{"compound": "Y3PdO", "space_group": "Cmcm, orthorhombic", "method": "r2SCAN", "remark": "metallic, and in good metals electrons carry most of the heat", "B/G": 2.65, "longitudinal elastic wave velocity (vl) [km/s]": 4.66, "shear wave velocity [km/s]": 2.34, "Debye velocity [km/s]": 2.62, "Debye characteristic temperature [K]": 284, "κph,min [W/m·K]": 0.69}
{"compound": "Sc4Pd2AgZn", "space_group": "R-3m, rhombohedral", "method": "r2SCAN", "lightness (L*)": 65, "a*": 12, "CIE b*": 9, "chroma in the CIE L*a*b* colour space": 15}
{"compound": "CaNpVO6", "space_group": "C2/c, monoclinic", "method": "r2SCAN", "enthalpy of formation [eV/atom]": -3.06}
{"compound": "ScNi7", "space_group": "Fm-3m, cubic", "method": "r2SCAN", "Vzz at the Sc nucleus [×10²¹ V/m²]": 0.00}
{"compound": "PdPt6Cu5", "space_group": "P2/m, monoclinic", "method": "r2SCAN", "electron occupation of the 4d subshell per palladium atom": 9.2, "EF-referenced center of mass of the occupied Pd 4d partial DOS [eV]": -3.16, "electron occupation of the 5d subshell per platinum atom": 9.1, "EF-referenced center of mass of the occupied Pt 5d partial DOS [eV]": -3.05, "electron occupation of the 3d subshell per copper atom": 9.7, "EF-referenced center of mass of the occupied Cu 3d partial DOS [eV]": -2.35}
{"compound": "BaZnSnF6", "space_group": "P3, trigonal", "method": "r²SCAN+SOC", "spin-orbit-induced spin splitting in the valence band [meV]": 2, "conduction-band spin splitting [meV]": 4, "spin-splitting parameter α of the conduction band [eV Å]": 0.15}
{"compound": "Zr2NiP2", "space_group": "P63/mmc", "method": "r2SCAN", "electron occupation of the 4d subshell per zirconium atom": 3.2, "EF-referenced center of mass of the occupied Zr 4d partial DOS [eV]": -3.25, "electron occupation of the 3d subshell per nickel atom": 8.9, "EF-referenced center of mass of the occupied Ni 3d partial DOS [eV]": -2.65, "electron occupation of the 3p subshell per phosphorus atom": 3.8, "EF-referenced center of mass of the occupied P 3p partial DOS [eV]": -4.56}
{"compound": "K6CdTe4", "space_group": "P63mc, hexagonal", "method": "r²SCAN+rVV10", "single-crystal elastic constant C11 [GPa]": 33.1, "single-crystal elastic constant C12 [GPa]": 15.4, "single-crystal elastic constant C13 [GPa]": 12.6, "single-crystal elastic constant C33 [GPa]": 13.6, "single-crystal elastic constant C44 [GPa]": 8.4}